Computed values

According to HSE06+D3, NaSc(TeO3)2 (R3) has a calculated E_gap of 4.5 eV.
At the DD-r2SCANH with spin-orbit coupling level, As1 Ga1 O4 (Cmmm, orthorhombic) shows a calculated E_gap of 3.9 eV.
At the HSE06 level, Cd1 Cl6 In2 (R3, rhombohedral) shows a calculated E_gap of 1.7 eV.
According to r2SCANh, As3 Li1 Si2 (Cmc2₁, orthorhombic) has a calculated E_gap of 1.9 eV.
According to HSE06, As2 Hf1 S2 (R-3m, rhombohedral) has a calculated E_gap of 0.1 eV.
At the HSE06 level, Bi2 Cd1 Li2 Zn1 (P-4m2, tetragonal) shows a calculated E_gap of 0.0 eV.
At the HSE06 level, LaBiO2Se (I41/amd) shows a calculated E_gap of 2.7 eV.
At the DD-r2SCANH with spin-orbit coupling level, InV3O9 (C2/m) shows a calculated E_gap of 4.2 eV.